DFT results

[PBE0] HfZrO4 (space group Pc), Al on Hf's site next to Mg on Hf's site, an ordered alloy (remark: the host may rearrange around Al_Hf–Mg_Hf(-1)): transition level above valence band (-1/-3) = 2.19 eV